First-principles data

Compound  Space group  Case  Method  Remark  Result
a single Ru adatom on bare TiN(111), ending in Ti  -  -  rev-vdW-DF2  the same calculation in r2SCAN+rVV10 missed its lab check on barriers; the program warned about an electronic state  hopping diffusion barrier E_hop along the lowest-barrier direction 0.246 eV
clean (110) surface of tungsten  -  reaction Zr(NMe2)4 → C8H23N4Zr* + H* (by C-H scission; Zr(NMe2)4 = tetrakis(dimethylamido)zirconium) at a full inhibitor layer of acetic acid (bound by AcOH → C2H3O2* + ½ H2; 7.4 per nm²), 10 Pa gas pressure, 1.48 nm² cell  transition-state theory on optB88-vdW//r2SCAN+rVV10  not checked against measurements; assumes that the H is carried off; the inhibitors move aside, over an unknown barrier; with estimated vibrations  log10 of net reaction events per site per second at 150 °C, disregarding competing reactions -30.0; log10 of net reaction events per site per second at 250 °C, disregarding competing reactions -25.6; log10 of net reaction events per site per second at 350 °C, disregarding competing reactions -22.6
clean (110) surface of molybdenum  -  reaction InCp → C5H4In* + H* (by C-H scission; InCp = (cyclopentadienyl)indium), 1.12 nm² surface unit cell  optB88-vdW//r2SCAN+rVV10  not checked against measurements  energy change of reaction from isolated reactants to adsorbed products -2.82 eV
an extra Cu atom in amorphous AlN  -  mean over cells' lowest sites  PBEsol on r2SCAN geometries  not checked against measurements; a learned potential made the glass; a charge between them is left out, as it didn't stay on the guest  transition level (+/−) above Ev 1.76 eV
hydroxyl-covered (0001) face of alpha-Al2O3 bearing 15.3 bridged OH groups per square nanometre  -  Sn atom (bonded to 4 F, and to 2 O of the surface) of intact adsorbed SnF4, adsorbate coverage of 0.73 per nm²  r2SCAN ΔSCF on r2SCAN+rVV10 geometries  not checked against measurements; at best metastable, as a reacted form is lower; a bond of the surface opens  Sn 3d5/2 CLS relative to Sn coordinated to 4 F in an isolated SnF4 molecule -4.91 eV; initial-state contribution to the Sn 3d5/2 core-level shift relative to Sn bonded to 4 F in gas-phase SnF4 -3.41 eV; Sn 3d5/2 final-state shift (screening part only) vs. Sn bonded to 4 F in SnF4(g) -1.50 eV
gaseous CHCCHCCF2  -  10 Pa in 100 Pa of N2  unimolecular rate theory on r2SCAN-D4//PBE0-D3(BJ)  the same calculation in ωB97M-V missed its lab check on main-group rates; faster routes may be missing  log10 of an upper bound on the total one-step unimolecular decomposition rate in s⁻¹ at 100 °C -25.9; log10 of an upper bound on the total one-step unimolecular decomposition rate in s⁻¹ at 200 °C -16.8; log10 of an upper bound on the total one-step unimolecular decomposition rate in s⁻¹ at 300 °C -10.9; log10 of an upper bound on the total one-step unimolecular decomposition rate in s⁻¹ at 400 °C -6.8; T at which k_uni,max = 0.01 s⁻¹ (upper bound, all one-step unimolecular decomposition channels) 570 °C
amorphous In-Ga-Zn oxide (In:Ga:Zn = 2:1:3)  -  Zn atom (bonded to 4 O at 2.01 to 2.02 Å), defect-free, quenched sample 1  r2SCAN  such values missed their lab check; a learned potential made the glass  C_Q(⁶⁷Zn) -15.7 MHz; quadrupolar asymmetry parameter ηQ 0.29
neutral He atom interacting with a neutral Zn atom in vacuum  -  ΔE = E_pair − ΣE_atom, lowest electronic state identified  scalar-relativistic MP2  not checked against measurements  E_int at R = 1.2 Å 5.829 eV; E_int at R = 1.3 Å 4.207 eV; E_int at R = 1.4 Å 3.130 eV; E_int at R = 1.5 Å 2.382 eV; E_int at R = 1.6 Å 1.839 eV; E_int at R = 1.8 Å 1.115 eV
an isolated pair of neutral Zn and Cd atoms  -  lowest electronic state found, spin-unrestricted  scalar-relativistic r2SCAN  -  S² expectation value at an internuclear distance of 1.4 Å 2.01; S² expectation value at an internuclear distance of 1.5 Å 0.00; S² expectation value at an internuclear distance of 1.6 Å 0.00; S² expectation value at an internuclear distance of 1.8 Å 0.00; S² expectation value at an internuclear distance of 2 Å 0.00; S² expectation value at an internuclear distance of 2.2 Å 0.00
reaction MoO2Cl(NH2)(g) → MoOCl(NH2)(g) + O(g)  -  -  PBE0-D3(BJ)//ωB97X-D3(BJ)  not checked against measurements; a ground state's spin is unsure  ΔE_diss(0 K) 6.26 eV
the aqueous cleavage of the Si-Ge bond of SiH2(GeH3)-GeH3 (a cluster model of SiGe) by NH3  -  3 further explicit waters, etchant at 1 mol/L, direct path with no adduct  r2SCAN-D4/SMD//B3LYP-D4  this method missed its lab check; ωB97M-V's barriers for Ge and SiGe are far above those from measured etch rates  ΔG‡ at 25 °C (maximum rise in G from the reactants or any prior minimum) 122.7 kJ mol⁻¹; base-10 logarithm of the per-bond Eyring rate in s⁻¹ at 25 °C and an etchant concentration of 1 mol L⁻¹ -8.7
gaseous HfCl3(NH3)  -  name: amminetrichlorohafnium  r2SCAN-D4//ωB97X-D3(BJ)  not checked against measurements  ionization energy without geometry relaxation 6.89 eV; IP_ad 5.84 eV; vertical electron affinity (VEA) 0.54 eV; electron affinity E(optimized neutral) − E(optimized anion) 0.77 eV; VDE of the anion 1.06 eV
amorphous indium gallium zinc oxide with an atomic ratio of In:Ga:Zn = 1:3:6  -  Zn atom (with a share of the trapped electrons; neighbours O at 1.90, 2.00 and 2.01 Å; nearest metal In at 2.60 Å; 2.64 Å from the defect) at interstitial H (charge -1; as a hydroxyl; nearest metals Zn at 2.4 Å, Ga at 2.4 Å, Zn at 2.6 Å, Ga at 2.9 Å and Zn at 3.2 Å)  HSE06 ΔSCF on r2SCAN geometries  not checked against measurements; a learned potential made the glass; it may ionize in a larger cell; metals trap two of the electrons, and in HSE06 such forms are almost never as stable as charge +1; without the cell's charged background, about 0.2 eV higher per unit of positive charge  ΔEB(Zn 2p) with respect to the pristine-film Zn average -0.36 eV
amorphous InGaZnO4 (cooled at 3 K/ps)  -  O atom (bonded to 2 In and 2 Ga; 3.04 Å from the defect) at interstitial H (charge -1; as H on metal; nearest metals Ga at 1.6 Å, Zn at 1.8 Å, Zn at 2.5 Å, Ga at 2.6 Å and Zn at 2.7 Å)  HSE06 on r2SCAN geometries  such values missed their lab check; a learned potential made the glass; usually not the lowest form at this charge; the sign means little, as η is near 1  ¹⁷O C_Q -4.58 MHz
C dangling-bond trap with three Si back-bonds near the nitridated SiO2/4H-SiC interface on the polar faces  -  1.0 Å into the 4H-SiC from interface 2, the C face, (000-1), of 4H-SiC against nitrided SiO2  HSE06  one site in one model; this method failed its lab check  0/-1 CTL referenced to the 4H-SiC VBM 1.71 eV; ε(0/-1) relative to the conduction band minimum of 4H-SiC, measured downward 1.43 eV; (0/-1) charge transition level above the a-SiO2 VBM 3.99 eV; thermodynamic transition level (0/-1), energy below the conduction band minimum of amorphous SiO2 3.48 eV
cleavage of the Si–Br bond by water, assisted by HF, in the SiH2(SiH3)–Br cluster model of halogen-etched silicon in aqueous solution  -  explicit solvation by 3 further H2O, 1 mol dm⁻³ etchant, by an associative mechanism  ωB97M-V/SMD//B3LYP-D4  this method missed its lab check; rough, as its top isn't a saddle  ΔE‡_elec(gas) contribution to ΔG‡ (25 °C) -10.3 kJ mol⁻¹; contribution of implicit solvation to the free energy of activation at 25 °C 63.8 kJ mol⁻¹; zero-point energy contribution to the Gibbs free energy of activation at 25 °C -7.1 kJ mol⁻¹; thermal enthalpy contribution to the Gibbs free energy of activation at 25 °C -0.3 kJ mol⁻¹; contribution of the entropy of activation to ΔG‡ at 25 °C (−TΔS‡) -0.4 kJ mol⁻¹
CaPdSn2  Cmcm  r2SCAN structure, axes a < c < b  HSE06 + Boltzmann transport with a constant mean free path  not checked against measurements  three-axis-averaged transverse orbital Δρ/ρ(0) at Bℓ = 100 T nm (ℓ the mean free path) 1.8 %; three-axis-averaged transverse orbital Δρ/ρ(0) at Bℓ = 1000 T nm (ℓ the mean free path) 38 %; longitudinal orbital MR ratio [ρ(B) − ρ(0)]/ρ(0) at Bℓ = 100 T nm, three-axis mean 0.69 %; longitudinal orbital MR ratio [ρ(B) − ρ(0)]/ρ(0) at Bℓ = 1000 T nm, three-axis mean 15 %
gas-phase protolysis RuCp2 + N2H4 → Ru(NH2NH)Cp + CpH  -  -  PW6B95-D3(BJ)//ωB97X-D3(BJ)  the same calculation in ωB97M-V missed its lab check on activation energies; the saddle lies below the separated products; part of the path wasn't followed, so the barrier may be higher  activation enthalpy ΔH‡ at 298 K for the singlet pathway from isolated reactants 196.7 kJ mol⁻¹
amorphous Ga2O3  -  reaction Ga-O + H2O → Ga-OH + H-O of one molecule with one Ga-O bond, at one 1.89 Å bond picked for a low transition state, with the attacked Ga bonded to 5 O, and the leaving O to 3 Ga at angles of 103° and 118° to the bond  rev-vdW-DF2 on r2SCAN+rVV10 geometries  barely checked against measurements; a learned potential made the glass; other bonds change too; probably about 0.2 eV too low, to judge by coupled cluster on molecules; the search is unsure in glasses with a metal; next to no barrier is left with zero-point energy  reaction barrier measured from the molecule's most stable state beside the bond -0.01 eV
SnCl3⁻ formation by gas-phase elimination of atomic I from SnCl3I⁻  -  -  ωB97M-V//ωB97X-D3(BJ)  not checked against measurements  dissociation energy at 0 K 0.86 eV
W native oxide, modeled as a-WO3 with 4.1 OH/nm²  -  reaction O-H* + Ru(tmm)(CO)3 → O-Ru(CO)3(tmm·H)* (Ru(tmm)(CO)3 = tricarbonyl(trimethylenemethane)ruthenium) at a full inhibitor layer of acetic acid (bound by AcOH + OH* → C2H3O2* + H2O; 3.4 per nm²), 10 Pa gas pressure, 1.46 nm² cell  transition-state theory on optB88-vdW//r2SCAN+rVV10  not checked against measurements; an unconfirmed saddle; one patch of a glass that a learned potential made; with estimated vibrations  log k (base 10, k in s⁻¹) for the surface reaction from the adsorbed state at 250 °C 0.8
Ru(0001), with a quarter layer of O in hcp hollows (2×2)  -  surface Ru atom (bonded to H and 9 Ru; 1.2 Å below the adsorbate-free surface's top heavy atom) beside intact adsorbed trimethyl(pyrrolidino)silane, coverage 0.99 per nm²  r2SCAN ΔSCF on r2SCAN+rVV10 geometries  its lab check passed, but had no case like this  binding energy of the Ru 3d5/2 photoemission line (zero at the Fermi level, calibrated using one measured line) 279.56 eV; Ru 3d5/2 core-level shift with respect to the substrate line -0.44 eV; initial-state Ru 3d5/2 chemical shift referenced to the substrate signal -0.41 eV; final-state component of the Ru 3d5/2 CLS (referenced to the substrate line) -0.03 eV
gas-phase dissociation Se(OH)(OMe)⁻ → Se(OH) + OCH3⁻  -  -  ωB97M-V//ωB97X-D3(BJ)  not checked against measurements  dissociation energy at 0 K 1.59 eV
a free-standing (-101) film of 8 cation layers cut from monoclinic (P21/c) HfO2  -  with 4 H2O taken up on each face per 35 Å² cell  PBEsol on r2SCAN+rVV10 geometries  not checked against measurements; some molecules are loosely bound and turn easily; sensitive to the arrangement of H  abs(E_vac(top face) − E_vac(bottom face)) 0.00 eV